Simulation summary

Task: estimate the DFT (r2SCAN) result for one Cl atom replacing one O atom in a-InGaZnO4 (at an O site originally bonded to Zn at 1.96 Å, In at 2.03 Å, In at 2.08 Å, Fermi level at the conduction band minimum, against ½Cl2 and ½O2) (remark: a learned potential made the glass; not checked against measurements; one site in one model).
Answer: formation energy (charge +1) 1.04 eV

Task: estimate the r2SCAN+rVV10//rev-vdW-DF2 result for H adatom on the Ir(111) surface with an initial F areal density of 13.6 nm⁻² (1.03 nm² cell) (remark: the same calculation in rev-vdW-DF2 missed its lab check on clean surfaces).
Answer: formation energy (against H2(g)) -0.55 eV and change in adsorption energy from the clean surface (positive if weaker) 0.07 eV

Task: estimate the hybrid DFT (HSE06) result for interstitial O near the interface of orthorhombic HfO2(100) on amorphous SiO2 (1.3 Å into the amorphous SiO2 from interface 1, bonded to 1 O + 1 Si at charge 0, bonded to 1 Hf + 1 Si at charge -2, Fermi level at the VBM of orthorhombic HfO2, against O2 molecules) (remark: one site in one model; not checked against measurements).
Answer: formation energy (charge 0) 0.94 eV, formation energy (charge -1) 3.75 eV and formation energy (charge -2) 5.28 eV

Task: estimate the r2SCAN+rVV10//rev-vdW-DF2 result for adsorbed CHC(O)O on Rh(211) (remark: the same calculation in rev-vdW-DF2 missed its lab check; the slab's lower magnetic state isn't used).
Answer: formation energy (against CH4(g), H2O(g) and H2(g)) 2.59 eV

Q: What does hybrid DFT (HSE06) give for amorphous indium zinc oxide (In:Zn = 2:1 in atomic ratio) with interstitial hydrogen (mean over 8 sites with 1 In + 1 Zn around the site, Fermi level at the conduction band minimum, against ½H2) (remark: a learned potential made the glass; not checked against measurements; some of its traps are shallow in r2SCAN, and may ionise in a larger cell)?
A: The formation energy (charge -1, counting only the hydride at -1) is 1.45 eV.

Task: estimate the hybrid DFT (HSE06) result for a substitutional chlorine impurity (Cl_O) in amorphous In-Ga-Zn-O of composition In:Ga:Zn = 10:1:1 (at an O site originally bonded to In at 2.08 Å, Zn at 2.09 Å, In at 2.11 Å, In at 2.52 Å, Fermi level at the conduction band minimum, against ½Cl2 and ½O2) (remark: a learned potential made the glass; not checked against measurements; one site in one model; may include the glass's own relaxation).
Answer: formation energy (charge +1) 0.80 eV

Q: What does HISS give for self-trapped holes (a peroxide at charge +2) in amorphous In2O3 (on atoms within a few Å of an O site at the top of the valence band, originally bonded to In at 2.06 Å, In at 2.10 Å, In at 2.12 Å, Fermi level at the conduction band minimum, against the perfect film) (remark: a learned potential made the glass; not checked against measurements, and a related check on crystals missed; a single hole may be bound too weakly; one site in one model; includes a lasting rearrangement of the glass)?
A: The formation energy (charge +1) is 1.42 eV.

Q: What does HSE06 (relaxed in HSE06) give for an O vacancy holding two H in amorphous In-Ga-Zn oxide (In:Ga:Zn = 5:1:6) (mean over sites, Fermi level at the conduction band minimum, against ½O2 and ½H2) (remark: a learned potential made the glass; not checked against measurements; some of its traps are shallow in r2SCAN, and may ionise in a larger cell)?
A: The formation energy (charge 0) is 3.36 eV.

Q: What does rev-vdW-DF2 give for hfac adsorbed on Cu(111) (hfac: hexafluoroacetylacetonate) (remark: this method missed its lab check)?
A: The formation energy (against H2O(g), CH4(g), HF(g) and H2(g)) is 9.38 eV.

Task: estimate the optB88-vdW//rev-vdW-DF2 result for CH3CCHC adsorbed on Ni/Si-terminated NiSi(010) (axes b < a < c) (remark: the same calculation in rev-vdW-DF2 missed its lab check).
Answer: formation energy (against CH4(g) and H2(g)) 3.53 eV

Q: What does DFT (r2SCAN) give for H interstitial near the amorphous Al2O3/amorphous InGa3Zn2O8 interface (2.6 Å into the amorphous Al2O3 from interface 1, bonded to 1 O at charge +1, bonded to 1 Al at charge -1, Fermi level at the VBM of amorphous InGa3Zn2O8, against H2 molecules) (remark: one site in one model; not checked against measurements)?
A: The formation energy (charge +1) is -2.36 eV, the formation energy (charge 0) is 2.38 eV and the formation energy (charge -1) is 3.91 eV.

Task: estimate the optB88-vdW//rev-vdW-DF2 result for Ta((CH3)3CN)(N(CH3)2)2N adsorbed on N-terminated ε-TaN(10-11) (remark: the same calculation in rev-vdW-DF2 missed its lab check).
Answer: formation energy (against Ta(s), CH4(g), NH3(g) and H2(g)) 0.62 eV

Q: What does DFT (r2SCAN) give for a substitutional nitrogen impurity (N_O) in amorphous In-Ga-Zn-O of composition In:Ga:Zn = 3:1:1 (at an O site originally bonded to Zn at 1.91 Å, In at 2.02 Å, In at 2.03 Å, Fermi level at the conduction band minimum, against ½N2 and ½O2) (remark: a learned potential made the glass; not checked against measurements, and a related check on crystals missed; one site in one model)?
A: The formation energy (charge +1) is 5.02 eV and the formation energy (charge -1) is 4.46 eV.

Q: What does hybrid DFT (HSE06) give for an interstitial O2 molecule in amorphous In-Ga-Zn oxide (In:Ga:Zn = 1:4:1) (at a site beside a void where it rests at charge 0 as a triplet O2 molecule, with O bonded to Zn at 2.44 Å, and O bonded to no metal, Fermi level at the conduction band minimum, against O2 gas) (remark: a learned potential made the glass; not checked against measurements, and a related check on crystals missed; without dispersion; one site in one model)?
A: The formation energy (charge 0) is 1.63 eV, the formation energy (charge -1) is 0.95 eV and the formation energy (charge -2) is -0.31 eV.

Q: What does r2SCAN+rVV10//rev-vdW-DF2 give for SiHF2 adsorbed on Si-terminated C49-TiSi2(021) (axes a < c < b) (remark: the same calculation in rev-vdW-DF2 missed its lab check)?
A: The formation energy (against HF(g), SiH4(g) and H2(g)) is -3.41 eV.

Task: estimate the DD-PBE0 result for interstitial O in amorphous In-Ga-Zn oxide (In:Ga:Zn = 5:1:3) (at a site where it rests at charge 0 as a peroxide ion, with O bonded to In at 2.17 Å, In at 2.21 Å, and O bonded to Zn at 2.00 Å, Zn at 2.07 Å, Zn at 2.19 Å, Fermi level at the conduction band minimum, against ½O2) (remark: a learned potential made the glass; not checked against measurements, and a related check on crystals missed; one site in one model).
Answer: formation energy (charge 0) 0.82 eV and formation energy (charge -2) -1.66 eV

Task: estimate the DFT (r2SCAN) result for F_O in amorphous In-Zn oxide (In:Zn = 5:1) (at an O site originally bonded to Zn at 2.07 Å, In at 2.16 Å, In at 2.19 Å, In at 2.33 Å, Fermi level at the conduction band minimum, against ½F2 and ½O2) (remark: a learned potential made the glass; not checked against measurements; one site in one model).
Answer: formation energy (charge +1) -1.64 eV

Task: estimate the HSE06+D3(BJ) result for a Mo vacancy near the interface of h-BN on monolayer MoS2 (3.1 Å into the monolayer MoS2 from interface 2, at a site bonded to 6 S, Fermi level at the VBM of monolayer MoS2, against bcc Mo) (remark: one site in one model; the carrier is trapped on other atoms nearby; not converged with the cell's size; a hybrid's energy for a metal is a doubtful reference; not checked against measurements).
Answer: formation energy (charge +1) 7.83 eV and formation energy (charge -3) 13.04 eV

Task: estimate the HISS result for missing N atom near the interface of a Si3N4 film on Si(001) (1.6 Å into the amorphous Si3N4 from interface 2, at a site bonded to 3 Si, Fermi level at the VBM of Si, against N2 molecules) (remark: one site in one model; not checked against measurements).
Answer: formation energy (charge +1) 1.88 eV, formation energy (charge 0) 4.21 eV and formation energy (charge -1) 6.37 eV

Task: estimate the DD-PBE0 result for N_O in amorphous In-Ga oxide (In:Ga = 1:2) (at an O site originally bonded to Ga at 1.84 Å, In at 2.11 Å, In at 2.19 Å, Fermi level at the conduction band minimum, against ½N2 and ½O2) (remark: a learned potential made the glass; not checked against measurements, and a related check on crystals missed; one site in one model).
Answer: formation energy (charge -1) 3.12 eV

Task: estimate the optB88-vdW//rev-vdW-DF2 result for Ni(CH3N(CH3)CHCH(CH3)O)(dmap) adsorbed on Si-terminated NiSi2(111) (dmap: 1-dimethylamino-2-propoxide) (remark: the same calculation in rev-vdW-DF2 missed its lab check).
Answer: formation energy (against Ni(s), CH4(g), H2O(g), NH3(g) and H2(g)) 6.64 eV

Task: estimate the RPBE//rev-vdW-DF2 result for adsorbed CH2C(O)O on Mo(321) (remark: the same calculation in rev-vdW-DF2 missed its lab check).
Answer: formation energy (against CH4(g), H2O(g) and H2(g)) 1.73 eV

Q: What does rev-vdW-DF2 give for Ru(CO) adsorbed on Ru(0001) precovered with 9.8 O per nm² (1.02 nm² cell) (remark: this method missed its lab check on clean surfaces)?
A: The formation energy (against Ru(s), CH4(g), H2O(g) and H2(g)) is 3.13 eV and the change in adsorption energy from the clean surface (positive if weaker) is 0.88 eV.

Task: estimate the rev-vdW-DF2 result for OSiO adsorbed on Al-terminated theta-CuAl2(001) (remark: this method missed its lab check; the surface itself rearranges).
Answer: formation energy (against H2O(g), SiH4(g) and H2(g)) -3.28 eV